Simulation summary

At the r2SCAN+rVV10 level, one H2 molecule in Si₂₈B₆P₄O₇₅ glass (a borophosphosilicate with Si, B and P in the atomic proportions 14:3:2) (at one cell's lowest site, centred 3.09 Å from the nearest atom of the undisturbed glass, closest contact H to O 2.74 Å, at rest) (remark: the glass is a bond-switching model) shows a Bader charge q_mol of the molecule of 0.00 e, an intramolecular bond length of 0.747 Å, a displacement of the most displaced atom of the amorphous host of 0.03 Å and a strain energy stored in the glass of 0.00 eV.